Crystal	Symmetry	Case	Theory	Remark	Result
zinc-blende ZnS	-	Tiᵢ migration, charge state +1, unpaired electrons: 3	RPA+ on HSE06's orbitals	If the spin changes on the way, to 1 unpaired electrons, the barrier in r2SCAN could be as low as 1.22 eV; If the spin changes on the way, to 1 unpaired electrons, the barrier in HSE06 could be as low as 1.34 eV; this method missed its lab check	migration barrier (in all three dimensions) 1.53 eV
BeO	-	N migration by the interstitial mechanism, wurtzite, charge -1	RPA+ on HSE06's orbitals	this method missed its lab check	migration barrier (in all three dimensions) 1.73 eV
Sc₅HfN₅	#12	Nᵢ migration, path: the easiest	r²SCAN on a learned potential's paths	-	migration barrier 4.53 eV
GaN	-	Wᵢ migration, charge state +3, unpaired electrons: 1	RPA+ on r²SCAN's orbitals	this method missed its lab check	migration barrier (within the (0 0 1) plane) 1.44 eV
SrO	-	O migration by the vacancy mechanism, rock-salt, charge +2	DFT-r2SCAN	not checked against measurements	migration barrier (one hop, over the shortest distance, 3.65 Å) 1.58 eV
anatase TiO₂	-	Vac(O) migration, charge state +2	RPA+ on HSE06's orbitals	It builds on HSE06, in which r2SCAN's saddle lies below its minimum, so those structures may not suit this method either; not checked against measurements	migration barrier (one hop, over the shortest distance, 2.46 Å) 0.04 eV
scheelite-type YVO₄	-	Va(Y) migration, ion charge: 3, path: the easiest	HSE06 on a learned potential's paths	-	migration barrier 2.69 eV
β-Si₃N₄	#176	Arᵢ migration, charge state 0	DFT-HSE06	-	migration barrier (along [0 0 1]) 0.05 eV
β-Ga₂O₃	-	Liᵢ migration, charge state +1	CCSD(T) embedded in RPA+	this method missed its lab check	migration barrier (along [0 1 0]) 0.35 eV
ordered zinc-blende In₀.₅Ga₀.₅As	-	Alᵢ migration, charge state +3	RPA+ on HSE06's orbitals	The program warned of gap_may_close	migration barrier (within the (0 0 1) plane) 1.20 eV
GaP	-	Hᵢ migration, charge state +1	RPA+ on r²SCAN's orbitals	-	migration barrier (in all three dimensions) 0.80 eV
α-quartz GeO₂	-	Bᵢ migration, charge state +3	DFT-HSE06	r2SCAN's barrier changed by +0.32 eV from the smaller supercell to the larger, so it may not be converged in the cell's size; r2SCAN's value in the smaller cell, where this and the later corrections are taken, differs from the larger cell's by 0.32 eV; this method missed its lab check	migration barrier (along [0 0 1]) 0.83 eV
ordered zinc-blende Si₀.₅Ge₀.₅	#216	Sᵢ migration, charge state 0	DFT-r2SCAN	The program warned of excitonic_instability at the lowest form or on the highest hop, so an electronic state may not be the lowest; At the highest saddle the closed shell isn't the lowest electronic state	migration barrier (in all three dimensions) 1.61 eV
Si	-	Arᵢ migration, charge state 0	DFT-HSE06	-	migration barrier (in all three dimensions) 1.27 eV
Y2O3	Ia-3	Pd migration by the interstitial mechanism, bixbyite, charge +2, unpaired electrons: 2	DFT-HSE06	If the spin changes on the way, to 0 unpaired electrons, the barrier in r2SCAN could be as low as 1.27 eV; If the spin changes on the way, to 0 unpaired electrons, the barrier in HSE06 could be as low as 1.28 eV	migration barrier (in all three dimensions) 1.88 eV
monoclinic ZrO₂	-	Znᵢ migration, charge state 0	RPA+ on r²SCAN's orbitals	r2SCAN's gap at that k-point is only 0.29 eV in one structure, and the RPA is unsure at small gaps; this method missed its lab check	migration barrier (at least along [0 1 0]) 2.73 eV
rhombohedral YOF	#166	diffusion of Y-site Fe via Y vacancies, charge state -3, unpaired electrons: 5	DFT-r2SCAN	-	migration barrier (within the (0 0 1) plane) 3.23 eV; top of the highest hop in which the guest moves 2.58 eV; upper bound on the migration barrier (in all three dimensions) 3.82 eV
C	Fd-3m	Na migration by the interstitial mechanism, diamond-cubic, charge +1	DFT-HSE06	-	migration barrier (in all three dimensions) 2.10 eV
GaSb	-	Zrᵢ migration, charge state +1, unpaired electrons: 3	DFT-r2SCAN	If the spin changes on the way, to 1 unpaired electrons, the barrier in r2SCAN could be as low as 1.47 eV	migration barrier (in all three dimensions) 1.91 eV
corundum Al₂O₃	#167	diffusion of O-site F via O vacancies, charge state +1	DFT-HSE06	At the highest saddle the closed shell isn't the lowest electronic state	migration barrier (in all three dimensions) 4.79 eV; top of the highest hop in which the guest moves 4.56 eV
rhombohedral LaAlO₃	#167	Brᵢ migration, charge state +1	DFT-HSE06	-	migration barrier (in all three dimensions) 1.89 eV
polar orthorhombic HfO₂	-	Inᵢ migration, charge state +3	CCSD(T) embedded in RPA+	r2SCAN's barrier changed by +0.53 eV from the smaller supercell to the larger, so it may not be converged in the cell's size; r2SCAN's value in the smaller cell, where this and the later corrections are taken, differs from the larger cell's by 0.53 eV; this method missed its lab check	migration barrier (along [0 0 1]) 2.30 eV
ZnO	-	Moᵢ migration, charge state +4, unpaired electrons: 2	RPA+ on HSE06's orbitals	In r2SCAN a form with the displaced host atom further from the guest, or the host further rearranged, lies up to 0.8 eV below the lowest compact form; this method missed its lab check	migration barrier (within the (0 0 1) plane) 1.19 eV
bixbyite In₂O₃	#206	diffusion of O-site C via O vacancies, charge state 0	DFT-HSE06	r2SCAN's barrier changed by -0.36 eV from the smaller supercell to the larger, so it may not be converged in the cell's size	migration barrier (at least along [1 1 1]) 1.97 eV; top of the highest hop in which the guest moves 1.97 eV